Computed values

amorphous InGaZnO4 of low density (4.75 g/cm³), O atom (bonded to 2 In and 1 Ga; 1.75 Å from the defect) at interstitial H (charge -1; as a hydroxyl; nearest metals Zn at 2.3 Å, Ga at 2.3 Å, In at 2.6 Å, In at 2.8 Å and In at 2.8 Å)
functional: r2SCAN
remark: such values missed their lab check; a learned potential made the glass; it may ionize in a larger cell; metals trap two of the electrons, and in HSE06 such forms are almost never as stable as charge +1; includes a lasting rearrangement of the glass
quadrupole coupling C_Q of ¹⁷O: 4.24 MHz
field-gradient asymmetry η: 0.58

In-Ga-Zn oxide (amorphous, 1:3:6 metal atomic ratio), O atom (bonded to 1 Ga and 3 Zn at 1.84 to 2.39 Å), quenched sample no. 1, free of defects
functional: HSE06 on r2SCAN geometries
remark: such values missed their lab check; a learned potential made the glass
quadrupole coupling C_Q of ¹⁷O: 3.62 MHz

In-Ga-Zn oxide (amorphous, 2:1:1 metal atomic ratio), O atom (bonded to 2 In, 1 Ga and 1 Zn; 3.60 Å from the defect) at an O vacancy (charge 0; the missing O was bonded to 3 In and 1 Zn; nearest metals Zn at 1.8 Å, In at 1.9 Å, In at 2.1 Å, In at 2.2 Å and In at 3.6 Å)
functional: LAK on r2SCAN geometries
remark: such values missed their lab check; a learned potential made the glass; includes a lasting rearrangement of the glass
quadrupole coupling C_Q of ¹⁷O: 1.37 MHz

In-Ga-Zn oxide (amorphous, 2:2:1 metal atomic ratio), O atom (bonded to 4 In at 2.11 to 2.28 Å), quenched sample no. 2, free of defects
functional: r2SCAN
remark: such values missed their lab check; a learned potential made the glass
quadrupole coupling C_Q of ¹⁷O: 1.84 MHz
field-gradient asymmetry η: 0.71

In-Ga-Zn oxide (amorphous, 4:2:3 metal atomic ratio), O atom (bonded to 3 In and 1 Zn; 3.82 Å from the defect) at interstitial H (charge -1; as a hydroxyl; nearest metals Ga at 2.4 Å, Zn at 2.5 Å, Ga at 2.8 Å, Ga at 2.9 Å and In at 3.0 Å)
functional: LAK on r2SCAN geometries
remark: such values missed their lab check; a learned potential made the glass; it may ionize in a larger cell; metals trap two of the electrons, and in HSE06 such forms are almost never as stable as charge +1; includes a lasting rearrangement of the glass
quadrupole coupling C_Q of ¹⁷O: -1.67 MHz

amorphous-phase Ga₂O₃, O atom (bonded to 3 Ga; 2.24 Å from the defect) at an O vacancy holding one H (charge +1; as H on metal; the missing O was bonded to 4 Ga; nearest metals Ga at 1.8 Å, Ga at 2.1 Å, Ga at 2.2 Å, Ga at 2.3 Å and Ga at 3.4 Å)
functional: r2SCAN
remark: such values missed their lab check; a learned potential made the glass
quadrupole coupling C_Q of ¹⁷O: 5.57 MHz
field-gradient asymmetry η: 0.70

In-Ga-Zn oxide (amorphous, 3:1:1 metal atomic ratio), O atom (bonded to 3 In and 1 Ga; 2.81 Å from the defect) at an O vacancy (charge 0; the missing O was bonded to 3 In and 1 Ga; nearest metals In at 2.1 Å, In at 2.1 Å, Ga at 2.2 Å, In at 2.4 Å and In at 2.6 Å)
functional: HSE06 on r2SCAN geometries
remark: such values missed their lab check; a learned potential made the glass; it may ionize in a larger cell; the sign means little, as η is near 1
quadrupole coupling C_Q of ¹⁷O: -3.41 MHz

In-Ga-Zn oxide (amorphous, 10:1:1 metal atomic ratio), O atom (bonded to 4 In at 2.11 to 2.26 Å), quenched sample no. 2, free of defects
functional: r2SCAN with semicore states
remark: such values missed their lab check; a learned potential made the glass
quadrupole coupling C_Q of ¹⁷O: -2.72 MHz

In-Ga-Zn oxide (amorphous, 1:3:2 metal atomic ratio), O atom (bonded to 2 In, 1 Ga and 1 Zn at 1.94 to 2.25 Å), quenched sample no. 1, free of defects
functional: HSE06 on r2SCAN geometries
remark: such values missed their lab check; a learned potential made the glass
quadrupole coupling C_Q of ¹⁷O: 2.52 MHz

In-Ga-Zn oxide (amorphous, 1:1:4 metal atomic ratio), O atom (bonded to 2 In and 2 Zn; 3.75 Å from the defect) at interstitial H (charge -1; as a hydroxyl; nearest metals Zn at 2.5 Å, In at 2.5 Å, Zn at 2.6 Å, Zn at 2.6 Å and In at 2.7 Å)
functional: r2SCAN
remark: such values missed their lab check; a learned potential made the glass; it may ionize in a larger cell; metals trap two of the electrons, and in HSE06 such forms are almost never as stable as charge +1; includes a lasting rearrangement of the glass
quadrupole coupling C_Q of ¹⁷O: 2.94 MHz
field-gradient asymmetry η: 0.43

In-Ga-Zn oxide (amorphous, 1:1:2 metal atomic ratio), O atom (bonded to 2 In and 2 Zn at 2.04 to 2.17 Å), quenched sample no. 1, free of defects
functional: r2SCAN
remark: such values missed their lab check; a learned potential made the glass
quadrupole coupling C_Q of ¹⁷O: -4.02 MHz
field-gradient asymmetry η: 0.58